Within r²SCAN+D3(BJ), La6MoO12 (space group R-3) (remark: doubtful) is found to have a mean electron mass of 5.57 electron masses.
Within WC, ZrScCu (space group P4/nmm) is found to have a computed band gap of 0.0 eV.
Within PET-OMat-S (machine-learned potential), Co3Ni4 (space group I4/mmm) is found to have an energy of formation of 0.0 eV per atom.
C6N6O3 (space group P21) was studied in r²SCAN+D3(BJ), where its volume equals 13 Å³ per atom.